Computed values

At the HSEsol level, MgCdSTe (space group No. 156) (+1% uniaxial deformation along [0001], cell otherwise fixed) shows a calculated minimum direct energy gap of 1.426 eV, an elastic strain energy of 0.612 meV per atom and a σ$_{uniaxial}$ (tensile > 0) of 0.836 GPa.
According to HSE06 hybrid DFT, SrCu$_2$SiS$_4$ (space group No. 121) (ε$_{biax}$ = +3.6% in the (001) plane) has a volume of 20 Å^3/atom.